DFT results

Calculations on orthorhombic Nb$_4$SnC$_2$ (space group Cmcm) with Ziman's formula (on r²SCAN's electron-phonon coupling, with PBEsol's spin-orbit correction) yield a rise of the phonon-limited resistivity with temperature at 300 K in r2SCAN, with any correction for spin-orbit coupling of 0.384 % per K.
Calculations on orthorhombic Cu$_3$SI$_2$ (space group Imm2) with Ziman's formula (on r²SCAN's electron-phonon coupling, with PBEsol's spin-orbit correction) yield a rise of the phonon-limited resistivity with temperature at 300 K in r2SCAN, with any correction for spin-orbit coupling of 0.349 % per K.
With Ziman's formula (on r²SCAN's electron-phonon coupling, with PBEsol's spin-orbit correction), we obtain for hexagonal HfRhGe (space group P-62m) a rise of the phonon-limited resistivity with temperature at 300 K in r2SCAN, with any correction for spin-orbit coupling of 0.348 % per K.
Calculations on orthorhombic Y$_3$GeTe$_2$ (space group Immm) with Ziman's formula (on r²SCAN's electron-phonon coupling, with PBEsol's spin-orbit correction) yield a rise of the phonon-limited resistivity with temperature at 300 K in r2SCAN, with any correction for spin-orbit coupling of 0.354 % per K.